Simulation summary

GGA-PBE predicts that a (001)-oriented GeSiN2O surface [P2_1] (9.7 Å film) has an electron affinity of 3.92 eV.
GGA-PBEsol gives TiCd [P4/nmm] a near-Fermi-level density of states (DOS, window half-width ≈ 0.4 eV) of 0.659 states/eV per atom.
PBE0@PBE predicts that chalcopyrite lithium gallium telluride has a computed widest gap in the density of states around E_F of 3.120 eV and a computed E_LUMO − E_HOMO of 3.120 eV. Measurements on LiGaTe2 (I-42d) find a band gap of 2.31 eV (chalcopyrite).
DFT-LDA predicts that a (11-20)-oriented CaHfNP surface [R3m] (3.5 Å film) has an electron affinity of 2.76 eV.